Computed values

Calculations on the reaction Ga-O + HCl → Ga-Cl + H-O of one molecule with one Ga-O bond in amorphous Ga2O3 network (bond selected as typical, Ga–O distance 1.85 Å, first shell of 4 O for the attacked Ga and 3 Ga for the leaving O, Ga–O–Ga angles involving the bond 113°, 130°) with PBE0-D3(BJ) on r2SCAN+rVV10 geometries (remark: a learned potential made the glass; the molecule falls apart with no barrier; the attacked bond doesn't fully break) yield a computed Γ–Γ gap of the periodic cell in the product configuration of 4.53 eV.
With PBE0-D3(BJ) on r2SCAN+rVV10 geometries, we obtain for the reaction Hf-O + NH3 → Hf-NH2 + H-O of one molecule with one Hf-O bond in amorphous Hf2Si2O5N2 network (at one 1.89 Å bond picked as typical, with the attacked Hf bonded to 3 O and 2 N, and the leaving O to 1 Si and 1 Hf at an angle of 157° to the bond) (remark: a learned potential made the glass; the attacked bond doesn't fully break) a computed transition-state band gap at Γ of 4.54 eV and a computed Γ–Γ gap of the periodic cell in the product configuration of 4.69 eV.
With PBE0-D3(BJ) on r2SCAN+rVV10 geometries, we obtain for the reaction Al-O + H2 → Al-H + H-O of one molecule with one Al-O bond in amorphous Zr2Al2O7 network (attack on Al in one AlO5 unit, breaking a representative 2.08 Å bond to O with 2 Al and 2 Zr neighbors at 91°, 94° and 109° to that bond) (remark: a learned potential made the glass) a computed band gap at Γ of the host cell before the molecule is added of 6.20 eV, a computed Γ–Γ gap of the periodic cell at the reactant-complex geometry of 6.28 eV and a computed Γ–Γ gap of the periodic cell in the product configuration of 6.16 eV.
Calculations on the reaction Si-O + HCl → Si-Cl + H-O of one molecule with one Si-O bond in a-SiO2 with a low mass density (one bond selected for low E_TS, r = 1.62 Å, CN(attacked Si) = 4 O, CN(leaving O) = 2 Si, θ(Si–O–Si) = 123°) with PBE0-D3(BJ) on r2SCAN+rVV10 geometries (remark: the glass is a bond-switching model; the attacked bond doesn't fully break) yield a computed transition-state band gap at Γ of 7.24 eV and a computed Γ–Γ gap of the periodic cell in the product configuration of 7.28 eV.